{"compound": "ordered CdS0.125Se0.875", "space_group": "Pm", "system": "shear strain of +2.25% between the [100] and [001] directions", "method": "HSE06@PBE", "computed smallest valence-to-conduction band gap at the same k-point [eV]": 1.492}
{"compound": "C5NbSi5Sn", "space_group": "Pm", "method": "SevenNet-l3i5 (machine-learned potential)", "ΔH_f [eV/atom]": 0.12}
{"compound": "Ta3NbO10", "space_group": "Pm", "system": "+2% biaxial strain in the (001) plane", "method": "PBE0@PBE", "computed smallest valence-to-conduction band gap at the same k-point [eV]": 5.470}
{"compound": "ordered In0.5Al0.5N", "space_group": "P3m1", "method": "PET-OMat-S (machine-learned potential)", "ΔH_f [eV/atom]": -0.59}
{"compound": "ordered PbS0.5Se0.5", "space_group": "Imma", "method": "DFT-LDA", "harmonic mean of the directional hole effective masses [m_e]": 0.114}
{"compound": "SnSi3O8", "space_group": "P3m1", "method": "rigid-ion Morse (force field)", "atomic volume [Å³/atom]": 19.6}
{"compound": "S2Ta", "system": "2D slab", "method": "GGA-PBE", "vacuum work function [eV]": 5.94}
{"compound": "AgK5S3", "space_group": "P-62m", "system": "under biaxial strain of +1.5% in the (0001) plane, other dimensions fixed", "method": "GGA-PBE", "remark": "doubtful", "harmonic mean of the directional hole effective masses [m_e]": 4.751}
{"compound": "4H-CSi", "space_group": "P63mc", "lab value": "band gap 3.26 eV (4H, 300 K)", "method": "HSE06@PBE", "computed band gap E_g [eV]": 3.19}
{"compound": "ordered Ge0.25Si0.75O2", "space_group": "P321", "system": "ordered P321 structure with 50% unlike-atom pairs", "method": "GGA-PBEsol", "atomic volume [Å³/atom]": 16.3}
{"compound": "AlLaNbO6Pb", "space_group": "F-43m", "method": "DFT-LDA", "atomic volume [Å³/atom]": 11.6}
{"compound": "CuLa2PdSb4", "space_group": "P-4m2", "system": "+3% (001) biaxial strain", "method": "PET-MAD-S 1.6 (machine-learned potential)", "atomic volume [Å³/atom]": 26.0}